crystal	system	method	remark	impurity segregation energy from substitutional solution in bulk aluminum, energetically most favourable site (negative if bound) [eV]
fcc Al Σ11 (113)[1-10] symmetric tilt grain boundary containing Cu solute	0.93 nm² per solute atom	PBEsol	the same calculation in r2SCAN missed its lab check	-0.06